DFT results

CsSrBr3 (R3c), (11-20) surface, 4.2 Å film
functional: GGA-PBEsol
surface energy: 0.21 J/m²